| compound | space group | system | method | remark | ²⁷Al Fermi contact coupling A$_{iso}$ [MHz] | ²⁷Al dipolar hyperfine coupling b (A$_∥$ = a$_{iso}$ + 2b) [MHz] |
|---|---|---|---|---|---|---|
| wurtzite AlN | P63mc | Cr on Al's site, charge -2, spin 5/2, about C3v symmetry, nucleus: Al with 4 N at 1.88 to 1.89 Å, 5.1 Å from the atom with the most spin | PBEsol on HSE06 geometries | the isotropic part lacks core polarization | 3.19 | 0.28 |